Calculated properties

## MgLaPt (space group P4/nmm), Au$_{Pt}$ defect, substitution level 1/8
HSE06 results
density of states N(E) averaged over approximately E$_{F}$ ± 0.4 eV: 0.541 states/eV per atom

## Y2CuO4 (space group Cmce)
vdW-DF3-opt1 results
density of states N(E) averaged over approximately E$_{F}$ ± 0.4 eV: 0.144 states/eV per atom

## C15 NbCr$_{2}$ (space group Fd-3m)
HSE06 results
density of states N(E) averaged over approximately E$_{F}$ ± 0.4 eV: 0.673 states/eV per atom

## CuInSn$_{2}$ (space group P4/mmm), neutral Va$_{In}$ defect, supercell size: 32 atoms
r2SCAN results
density of states N(E) averaged over approximately E$_{F}$ ± 0.4 eV: 0.380 states/eV per atom

## Sc$_{2}$Rh$_{5}$P$_{2}$ (space group P4/mmm), neutral Va$_{P}$ defect, supercell size: 36 atoms
HSE06 results
density of states N(E) averaged over approximately E$_{F}$ ± 0.4 eV: 0.431 states/eV per atom

## Ir$_{2}$CoGa$_{4}$ (space group R-3m), neutral Ir$_{Ga}$ defect (11-fold site), supercell size: 28 atoms
PBEsol results
density of states N(E) averaged over approximately E$_{F}$ ± 0.4 eV: 0.606 states/eV per atom

## Ca$_{2}$CoC$_{2}$N$_{2}$ (space group Ibam)
HSE06 results
density of states N(E) averaged over approximately E$_{F}$ ± 0.4 eV: 0.175 states/eV per atom

## Y2Au3Ga4Al (space group C222), Li substituting for Ga (site 3 of 3), 1 in 12
HSE06 results
density of states N(E) averaged over approximately E$_{F}$ ± 0.4 eV: 0.328 states/eV per atom

## Sc$_{3}$SnCN (space group P-3m1), neutral Va$_{Sc}$ defect (next to 6 N), supercell size: 36 atoms
HSE12s results
remark: doubtful
density of states N(E) averaged over approximately E$_{F}$ ± 0.4 eV: 0.254 states/eV per atom

## SrAg$_{2}$Al$_{2}$ (space group Cmme)
mBEEF results
density of states N(E) averaged over approximately E$_{F}$ ± 0.4 eV: 0.478 states/eV per atom

## BaZnGa (space group P-6m2), Si$_{Ga}$ defect, substitution level 1/8
optB88-vdW results
density of states N(E) averaged over approximately E$_{F}$ ± 0.4 eV: 0.787 states/eV per atom

## Pt$_{7}$PdGe$_{2}$Si$_{6}$ (space group Pm)
MS1 results
density of states N(E) averaged over approximately E$_{F}$ ± 0.4 eV: 0.261 states/eV per atom

## AgAuCu4I4Br4 (space group Imm2)
MS-PBEl results
density of states N(E) averaged over approximately E$_{F}$ ± 0.4 eV: 0.804 states/eV per atom

## AuCu3Sn4 (space group P-3m1), neutral Cu vacancy (site 3 of 4), 48-atom cell
HSE06 results
density of states N(E) averaged over approximately E$_{F}$ ± 0.4 eV: 0.298 states/eV per atom

## Co$_{6}$HfGe$_{4}$ (space group P-6m2)
AM05 results
density of states N(E) averaged over approximately E$_{F}$ ± 0.4 eV: 0.806 states/eV per atom

## In$_{3}$Ga$_{3}$P$_{2}$Sb$_{4}$ (space group Cm)
HSE06 results
density of states N(E) averaged over approximately E$_{F}$ ± 0.4 eV: 0.045 states/eV per atom